Task: estimate the ωB97M-V without VV10//ωB97X-D3(BJ) result for gaseous ScCp2(SH) (name: bis(cyclopentadienyl)(sulfanyl)scandium).
Answer: μ 3.29 D

Q: What does ωB97M-V without VV10//ωB97X-D3(BJ) give for gaseous Ge(hmds)(OH) (name: (bis(trimethylsilyl)amido)(hydroxo)germanium)?
A: The μ is 1.09 D.

Q: What does ωB97X-D3(BJ) give for gaseous WO(CH3C(O)O)F3?
A: The dipole moment μ is 3.88 D.

Q: What does rev-vdW-DF2 give for gaseous AlCe(OtBu)7 (from the crystal with space group R3, 1 formula unit per primitive cell)?
A: The dipole moment μ is 0.17 D, the harmonic frequency of the softest vibrational mode is 16 1/cm, the ⟨Al–O⟩ is 1.763 Å, the ⟨Ce–O⟩ is 2.335 Å and the mean bridged Al-Ce distance is 3.019 Å.

Task: estimate the ωB97X-D3(BJ) result for gaseous SiH2(N(CH3)2)(OCH2CH3).
Answer: dipole moment μ 2.01 D

Task: estimate the ωB97X-D3(BJ) result for gaseous Ge(OH)4.
Answer: dipole moment μ 0.02 D

Q: What does ωB97X-D3(BJ) give for gaseous Ir(Me-amd)(C2H5)I(CO)2 (Me-amd: N,N'-dimethylacetamidinate)?
A: The dipole moment μ is 4.99 D.

Q: What does ωB97X-D3(BJ) give for gaseous IrH(MeCp)(SH)?
A: The dipole moment μ is 4.03 D.

Q: What does ωB97X-D3(BJ) give for gaseous Mo((CH3)3CN)2(SiH2Cl)Cl?
A: The dipole moment μ is 5.05 D.

Q: What does ωB97X-D3(BJ) give for gaseous Mo(OH)4Cl?
A: The dipole moment μ is 0.28 D.

Task: estimate the ωB97X-D3(BJ) result for gaseous Cu(N(CH3)2)(P(CH3)3).
Answer: dipole moment μ 7.28 D

Q: What does rev-vdW-DF2 give for gaseous V(C16H22Si2) (C16H22Si2 has SMILES C[Si](C)(c1ccccc1)[Si](C)(C)c1ccccc1) (from the crystal with space group Pnma, 4 formula units per primitive cell)?
A: The dipole moment μ is 0.02 D and the ⟨V–C⟩ is 2.191 Å.

Q: What does ωB97X-D3(BJ) give for gaseous BCl2N(C(CH3)(NCH3))(CH3)?
A: The dipole moment μ is 6.66 D.

Q: What does ωB97X-D3(BJ) give for gaseous RhH(Me-amd)Br(CO) (Me-amd: N,N'-dimethylacetamidinate)?
A: The dipole moment μ is 6.73 D.

Q: What does rev-vdW-DF2 give for gaseous Fe(C14H15)(C5Me5) (C14H15 has SMILES Cc1c2c(c(C)[c-]3cccc13)CCC2) (from the crystal with space group P-1, 2 formula units per primitive cell)?
A: The dipole moment μ is 0.84 D, the harmonic frequency of the softest vibrational mode is 13 1/cm and the ⟨Fe–C⟩ is 2.044 Å.

Q: What does ωB97M-V without VV10//ωB97X-D3(BJ) give for gaseous Pt(CO)2(py) (name: dicarbonyl(pyridine)platinum)?
A: The μ is 7.13 D.

Q: What does rev-vdW-DF2 give for gaseous Pt(C8H11O2)2 (C8H11O2 has SMILES CC(=O)C1=C([O-])CCCC1) (from the crystal with space group Pbca, 4 formula units per primitive cell, hypothetical packing copied from the Pd analogue)?
A: The dipole moment μ is 0.00 D and the ⟨Pt–O⟩ is 1.982 Å.

Q: What does ωB97X-D3(BJ) give for gaseous WO(CH3CH(CH3)O)Cl3?
A: The dipole moment μ is 4.66 D.

Q: What does rev-vdW-DF2 give for gaseous Al(C4H11N)(StBu)3 (C4H11N has SMILES CCN(C)C) (from the crystal with space group Pbca, 8 formula units per primitive cell)?
A: The dipole moment μ is 3.26 D, the ⟨Al–S⟩ is 2.249 Å and the ⟨Al–N⟩ is 2.079 Å.

Q: What does ωB97X-D3(BJ) give for gaseous Hf(NH2)Cp2Cl?
A: The dipole moment μ is 3.68 D.

Q: What does ωB97M-V without VV10//ωB97X-D3(BJ) give for gaseous YH(NMe2)2 (name: bis(dimethylamido)hydridoyttrium)?
A: The μ is 1.93 D.

Q: What does rev-vdW-DF2 give for gaseous Zn2(C6H14O2PSe2)4 (C6H14O2PSe2 has SMILES CC(C)OP(=[Se])([Se-])OC(C)C) (from the crystal with space group C2/c, 2 formula units per primitive cell)?
A: The dipole moment μ is 2.96 D and the ⟨Zn–Se⟩ is 2.485 Å.

Q: What does ωB97X-D3(BJ) give for gaseous Ru(CH3O)Cl(CO)3?
A: The dipole moment μ is 3.33 D.

Task: estimate the rev-vdW-DF2 result for gaseous C3H6AsN (SMILES C[As](C)C#N) (from the crystal with space group P-1, 2 formula units per primitive cell).
Answer: dipole moment μ 4.56 D, harmonic frequency of the softest vibrational mode 116 1/cm and ⟨As–C⟩ 1.973 Å